Relaxed structures from a DFT study of these cases:
- the N-O pair (interstitial N and interstitial O) in RuAl (Pm-3m); CsCl type structure, 108-site supercell
- interstitial N in RuAl (Pm-3m); CsCl type structure, 108-site supercell
- interstitial O in RuAl (Pm-3m); CsCl type structure, 108-site supercell

They can include metastable forms, forms that only their symmetry keeps from distorting, and reference structures, such as a clean host or a free molecule. Many lattices were held, and may come from another functional. Learned potentials proposed many of the starting structures, and made any amorphous part.

A supercell with interstitial N and interstitial O (54 Al, 1 N, 1 O and 54 Ru atoms), relaxed in r2SCAN:
110
Lattice="8.9484 0 8.9484 0 8.9484 8.9484 -8.9484 0 8.9484" pbc="T T T"
Al -1.124 1.488 4.474
Al 1.537 1.482 4.474
Ru 0.027 3.005 5.996
Ru 2.986 2.971 5.979
Al -4.514 1.525 7.484
Al -1.454 1.49 7.47
Al 1.497 1.472 7.467
Al 4.48 1.489 7.47
Al -1.451 4.504 7.486
Al 1.481 4.472 7.489
Ru -2.992 0.006 8.909
Ru -2.977 2.987 8.915
Ru 2.97 2.987 8.94
Ru -0.005 5.985 8.95
Ru 5.956 0.006 8.987
Ru 0.002 2.973 8.956
Ru 5.971 2.987 8.982
Al -7.452 1.472 10.43
Al -4.468 1.489 10.427
Al -1.497 1.475 10.435
Al 1.483 1.497 10.435
Al 4.434 1.525 10.413
Al 7.494 1.49 10.427
Al -4.461 4.46 10.425
Al -1.487 4.462 10.42
Al 1.466 4.498 10.415
Al 4.438 4.506 10.412
Al -1.494 7.447 10.428
Al 1.501 7.463 10.422
Ru 0.019 0.001 11.939
Ru -5.962 2.971 11.918
Ru -2.975 2.975 11.915
Ru -0.013 2.988 11.925
Ru 2.939 3.038 11.888
Ru 5.983 3.09 11.87
Ru -2.957 5.938 11.902
Ru 5.967 5.946 11.936
Ru 0.004 5.959 11.922
Ru 2.966 5.992 11.921
Ru -3.006 8.914 11.923
Ru 0.001 8.915 11.903
Al -4.466 1.49 13.423
Al -1.497 1.487 13.423
Al 1.458 1.535 13.423
O 6.072 1.718 13.423
Al 4.239 1.764 13.423
Al -4.466 4.414 13.423
Al -7.459 4.463 13.423
Al -1.491 4.467 13.423
Al 1.475 4.491 13.423
Al 4.404 4.54 13.423
Al 7.537 4.515 13.423
Al -4.505 7.074 13.423
Al -1.459 7.413 13.423
Al 1.487 7.462 13.423
Al 4.476 7.46 13.423
N -4.517 8.882 13.423
Ru 0.019 0.001 14.906
Ru -2.975 2.975 14.93
Ru -0.013 2.988 14.921
Ru -5.997 5.913 14.948
Ru -2.957 5.938 14.943
Ru 5.967 5.946 14.909
Ru -8.943 5.978 14.926
Ru 0.004 5.959 14.923
Ru 2.966 5.992 14.924
Ru -3.006 8.914 14.922
Ru 0.001 8.915 14.943
Ru 2.99 8.945 14.922
Ru 5.966 8.944 14.919
Ru 2.939 3.038 14.958
Ru 5.983 3.09 14.975
Al -1.497 1.475 16.411
Al 1.483 1.497 16.411
Al -4.461 4.46 16.42
Al -1.487 4.462 16.425
Al 1.466 4.498 16.43
Al 4.438 4.506 16.433
Al -4.48 7.413 16.416
Al -1.494 7.447 16.417
Al -7.464 7.451 16.411
Al 1.501 7.463 16.424
Al 4.488 7.462 16.41
Al 7.444 7.475 16.402
Ru 0.002 2.973 17.889
Ru 2.97 2.987 17.906
Ru -5.969 5.971 17.894
Ru -2.98 5.968 17.903
Ru -0.005 5.985 17.895
Ru 2.979 5.971 17.9
Ru 5.968 5.968 17.89
Ru -5.962 8.943 17.874
Ru 0.001 8.945 17.906
Ru 2.987 8.943 17.92
Al -1.451 4.504 19.359
Al 1.481 4.472 19.356
Al 4.469 7.413 19.378
Al -4.461 7.462 19.384
Al -1.505 7.475 19.392
Al 1.484 7.451 19.383
Ru 0.027 3.005 20.849
Ru 2.951 5.913 20.846
Ru 0.006 5.978 20.868
Ru -5.959 8.945 20.871
Ru -2.982 8.944 20.875
Ru 2.96 8.935 20.874
Al 1.48 7.409 22.371
Al -1.49 7.46 22.371
Ru 2.96 8.935 23.868
Ru 0.001 8.945 26.836

A supercell with interstitial N and interstitial O (54 Al, 1 N, 1 O and 54 Ru atoms), relaxed in r2SCAN:
110
Lattice="8.9484 0 8.9484 0 8.9484 8.9484 -8.9484 0 8.9484" pbc="T T T"
Ru -0.041 0 2.982
Ru 0 2.975 2.975
N -4.453 0 4.474
Al -1.487 1.536 4.474
Al 1.481 1.474 4.474
Ru -3.002 0 5.961
Ru -0.041 0 5.967
Ru 2.985 0 5.971
Ru -2.958 3.025 5.989
Ru 0 2.975 5.974
Ru 2.98 2.956 5.973
Ru -0.019 5.94 5.988
Ru -5.929 0 6.061
Al -4.461 1.549 7.481
Al -1.491 1.494 7.464
Al 1.488 1.469 7.462
Al 4.477 1.474 7.462
Al -1.487 4.477 7.477
Al 1.478 4.457 7.472
Ru -5.959 0 8.911
Ru -2.985 0 8.924
Ru -0.004 2.982 8.94
Ru 2.983 2.992 8.936
Ru -2.978 5.964 8.944
Ru -0.002 0 8.973
Ru 2.989 0 8.986
Ru 5.963 0 8.973
Ru -5.966 2.992 8.961
Ru -2.978 2.985 8.953
Ru -0.004 5.967 8.956
Ru 2.983 5.957 8.961
Al -7.461 1.469 10.435
Al -4.472 1.474 10.435
Al -1.499 1.499 10.426
Al 1.487 1.545 10.413
Al 4.488 1.549 10.416
Al 7.458 1.494 10.433
Al -4.465 4.455 10.425
Al -1.487 4.471 10.42
Al 1.478 4.491 10.425
Al 4.484 4.494 10.425
Al -1.491 7.454 10.433
Al 1.488 7.479 10.435
Ru 3.02 0 11.836
Ru -5.963 0 11.926
Ru -2.947 0 11.928
Ru -0.014 0 11.9
Ru 5.946 0 11.936
Ru -5.968 2.956 11.924
Ru -2.985 2.975 11.922
Ru -0.019 3.008 11.909
Ru 2.981 3.042 11.892
Ru 5.991 3.025 11.907
Ru -5.968 5.907 11.892
Ru -2.958 5.923 11.907
Ru 0 5.973 11.923
Ru 2.98 5.993 11.924
O 1.473 0 13.423
Al -4.465 1.477 13.423
Al -1.503 1.538 13.423
Al 1.492 1.816 13.423
Al 4.477 1.827 13.423
Al -7.464 4.42 13.423
Al -4.473 4.417 13.423
Al -1.487 4.469 13.423
Al 1.484 4.529 13.423
Al 4.476 4.531 13.423
Al 7.462 4.479 13.423
Al -4.472 7.121 13.423
Al -1.487 7.413 13.423
Al 1.481 7.474 13.423
Al 4.483 7.471 13.423
Ru -2.947 0 14.918
Ru -0.014 0 14.945
Ru -2.985 2.975 14.923
Ru -0.019 3.008 14.936
Ru -2.958 5.923 14.938
Ru 0 5.973 14.922
Ru 2.98 5.993 14.921
Ru 5.963 5.973 14.923
Ru 2.981 3.042 14.953
Ru -5.968 5.907 14.953
Al -1.499 1.499 16.419
Al 1.487 1.545 16.432
Al -4.465 4.455 16.421
Al -1.487 4.471 16.425
Al 1.478 4.491 16.42
Al 4.484 4.494 16.421
Al -7.461 7.404 16.432
Al -4.461 7.399 16.429
Al 7.45 7.449 16.419
Al -1.491 7.454 16.412
Al 1.488 7.479 16.41
Al 4.477 7.474 16.41
Ru -0.002 0 17.872
Ru -2.978 2.985 17.892
Ru -0.004 2.982 17.905
Ru -2.978 5.964 17.901
Ru -0.004 5.967 17.889
Ru 2.983 5.957 17.884
Al -1.487 4.477 19.368
Al 1.478 4.457 19.373
Al -1.499 7.449 19.374
Al 1.487 7.404 19.361
Al 4.488 7.399 19.364
Al -4.472 7.474 19.383
Ru -0.019 5.94 20.857
Ru -2.985 5.973 20.871
Al 1.492 7.133 22.371
Al -1.503 7.411 22.371

A supercell with interstitial N and interstitial O (54 Al, 1 N, 1 O and 54 Ru atoms), relaxed in r2SCAN:
110
Lattice="8.9484 0 8.9484 0 8.9484 8.9484 -8.9484 0 8.9484" pbc="T T T"
Al -1.476 1.531 4.161
Al 1.5 1.485 4.427
Ru 2.954 0.001 5.968
O -1.481 1.508 5.976
Ru 0.037 3.016 5.969
Ru 2.951 2.967 5.971
Ru -0.008 5.937 5.97
Al -4.492 1.527 7.499
Al 1.509 1.477 7.507
Al 4.468 1.486 7.456
Al -1.478 4.498 7.515
Al 1.485 4.471 7.489
Al -1.485 1.495 7.782
Ru 2.98 5.965 8.944
Ru -3 3.004 8.976
Ru 0.023 2.996 8.979
Ru 2.987 2.99 8.952
Ru 0 5.984 8.954
Al -7.453 1.474 10.429
Al -4.478 1.485 10.437
Al 1.496 1.498 10.447
Al 4.469 1.529 10.43
Al 7.457 1.496 10.396
Al -4.483 4.471 10.441
Al -1.48 4.466 10.434
Al 1.488 4.503 10.433
Al 4.465 4.498 10.423
Al -1.494 7.45 10.433
Al 1.5 7.463 10.426
Al -1.488 1.475 10.484
Ru -5.964 2.971 11.918
Ru -2.981 2.969 11.939
Ru 0.001 2.991 11.938
Ru 2.949 3.033 11.902
Ru 5.967 3.038 11.887
Ru -2.963 5.92 11.905
Ru 0.005 5.959 11.921
Ru 2.978 5.983 11.93
Ru -0.004 8.927 11.908
Al -4.482 1.487 13.43
Al -1.481 1.485 13.431
Al 1.488 1.534 13.429
Al 4.449 1.822 13.388
Al -4.476 4.421 13.435
Al -7.457 4.469 13.406
Al -1.483 4.467 13.429
Al 1.482 4.491 13.435
Al 4.466 4.533 13.41
Al 7.467 4.5 13.376
Al -4.481 7.121 13.415
Al -1.481 7.405 13.385
Al 1.491 7.455 13.408
Al 4.475 7.462 13.438
Ru -2.98 2.972 14.919
Ru 0.003 2.992 14.92
Ru 2.977 3.028 14.938
Ru 5.96 3.057 14.931
Ru -5.99 5.924 14.937
Ru -2.957 5.945 14.937
Ru 0.004 5.988 14.919
Ru 2.978 5.981 14.919
Ru 5.977 5.956 14.918
Ru -5.954 8.942 14.913
Ru -3.016 8.916 14.907
Ru 0.017 8.914 14.915
Ru 5.963 8.946 14.915
Al -1.49 1.474 16.398
Al 1.496 1.498 16.399
Al -4.474 4.46 16.399
Al -1.477 4.467 16.414
Al 1.477 4.491 16.409
Al 4.469 4.494 16.425
Al -7.462 7.445 16.397
Al -4.48 7.412 16.419
Al -1.491 7.435 16.447
Al 1.501 7.462 16.424
Al 4.476 7.464 16.396
Al 7.457 7.472 16.401
Ru -2.982 2.986 17.883
Ru 0.003 2.975 17.885
Ru 2.973 2.989 17.902
Ru -2.983 5.957 17.903
Ru 0.003 5.97 17.902
Ru 2.982 5.964 17.888
Ru 5.966 5.972 17.898
Ru -5.968 8.943 17.873
Ru -3.01 8.927 17.893
Ru 0.022 8.927 17.925
Ru 2.998 8.944 17.93
Ru 5.954 8.947 17.914
Al -1.479 4.489 19.367
Al 1.489 4.473 19.359
Al 1.502 7.439 19.396
Al 4.466 7.41 19.377
Al -4.484 7.453 19.389
Al -1.491 7.47 19.394
Ru 0.027 3.007 20.842
Ru 2.959 5.923 20.858
Ru -2.981 5.988 20.87
Ru 0 5.97 20.868
Ru -5.962 8.943 20.87
Ru -2.985 8.946 20.888
Ru 0.031 8.945 20.895
Ru 2.976 8.943 20.881
Ru 5.943 8.932 20.866
Al 1.48 7.411 22.382
Al -1.483 7.46 22.377
N 4.456 8.946 22.36
Ru 0.032 8.944 23.858
Ru 0.003 8.946 26.834

A supercell with interstitial N and interstitial O (54 Al, 1 N, 1 O and 54 Ru atoms), relaxed in r2SCAN:
110
Lattice="8.9484 0 8.9484 0 8.9484 8.9484 -8.9484 0 8.9484" pbc="T T T"
Ru -0.034 0 2.993
Ru 2.985 0 2.985
Ru 0 2.973 2.982
N -4.47 0 4.479
Al -1.483 1.521 4.479
Al 1.483 1.476 4.48
Ru -2.986 0 5.962
Ru -0.028 0 5.987
Ru 2.979 0 5.995
Ru 5.968 0 5.968
Ru -2.959 3.023 5.99
Ru -0.001 2.992 5.963
Ru 2.981 2.972 5.964
Ru -0.006 5.957 5.976
Al -1.499 1.516 7.449
Al 1.486 1.522 7.442
Al -4.47 1.521 7.465
Al 4.486 1.499 7.457
Al -1.487 4.498 7.462
Al 1.479 4.47 7.467
Ru -5.956 0 8.914
Ru -2.961 0 8.92
Ru -0.034 0 8.914
Ru 3.021 0 8.926
Ru 8.943 0 8.943
Ru -5.967 2.973 8.948
Ru -2.985 2.992 8.948
Ru -0.021 3.002 8.928
Ru 2.999 3.01 8.926
Ru -2.972 5.957 8.943
Ru -0.003 5.986 8.946
Ru 5.947 0 8.966
O 1.492 0 10.44
Al -7.458 1.466 10.438
Al -4.468 1.476 10.431
Al -1.506 1.522 10.434
Al 7.452 1.492 10.435
Al 4.493 1.565 10.432
Al 1.49 1.807 10.438
Al -4.471 4.455 10.433
Al -1.481 4.47 10.427
Al 1.479 4.528 10.427
Al 4.477 4.494 10.433
Al -1.497 7.457 10.435
Al 1.49 7.482 10.438
Ru -2.954 0 11.928
Ru 5.958 0 11.932
Ru -5.968 2.955 11.929
Ru -2.985 2.972 11.929
Ru -0.022 3.01 11.947
Ru 2.981 3.049 11.93
Ru 5.995 3.026 11.912
Ru -5.967 5.899 11.93
Ru -2.954 5.922 11.912
Ru 0 5.976 11.93
Ru 2.98 5.994 11.929
Ru -0.023 0 11.97
Ru 3.013 0 11.961
Al -4.474 1.473 13.422
Al -1.491 1.499 13.434
Al 1.484 1.565 13.441
Al 4.483 1.823 13.431
Al -4.465 4.415 13.432
Al -7.464 4.455 13.425
Al -1.493 4.469 13.431
Al 1.484 4.494 13.425
Al 4.483 4.533 13.432
Al 7.455 4.479 13.431
Al -4.466 7.125 13.431
Al -1.483 7.427 13.427
Al 1.483 7.472 13.429
Al 4.474 7.475 13.422
Ru 0.017 0 14.895
Ru 2.984 0 14.906
Ru -2.977 2.964 14.919
Ru -0.006 2.991 14.924
Ru 2.964 3.026 14.943
Ru -5.985 5.922 14.943
Ru -2.959 5.925 14.938
Ru -0.001 5.957 14.911
Ru 2.981 5.977 14.912
Ru 5.971 5.984 14.919
Al -1.49 1.469 16.406
Al 1.487 1.492 16.4
Al -4.466 4.469 16.403
Al -1.487 4.451 16.41
Al 1.479 4.478 16.416
Al 4.483 4.479 16.403
Al -4.47 7.427 16.413
Al -1.499 7.433 16.398
Al 1.486 7.427 16.39
Al 4.486 7.449 16.406
Al -7.462 7.457 16.4
Al 7.458 7.479 16.406
Ru -2.972 2.991 17.891
Ru -0.003 2.962 17.894
Ru -0.021 5.946 17.876
Ru 2.999 5.939 17.875
Ru -5.967 5.976 17.896
Ru -2.985 5.957 17.896
Al 1.479 4.421 19.376
Al -1.481 4.478 19.376
Al 1.49 7.141 19.386
Al -1.506 7.427 19.383
Al 4.493 7.383 19.38
Al -4.468 7.472 19.38
Ru -0.022 5.939 20.896
Ru -2.985 5.977 20.878
Al -1.491 7.449 22.382
Al 1.484 7.383 22.389
